Calculated properties

| Crystal | System | Functional | Remark | Log10 of the uptake rate on Ru(0001) over that on TiO2 (150 °C) | Log10 of the uptake rate on Ru(0001) over that on TiO2 (250 °C) |
|---|---|---|---|---|---|
| pristine Ru(0001) compared to a-TiO₂ with a surface OH density of 4.1 per nm² | initial uptake of tricarbonyl(trimethylenemethane)ruthenium after the inhibitor butanal (100 Pa; a layer with a one-molecule gap in each cell wherever it stays), under 10 Pa of precursor | transition-state theory on r2SCAN+rVV10 (no better than guessing on published processes) | this method missed its lab check on sticking probabilities; first steps on ideal surfaces, not a film's selectivity; one patch of a glass that a learned potential made; this approach missed its lab check on selectivity; uptake on Ru(0001) is rough; uptake on TiO2 is rough | 8.8 | 7.7 |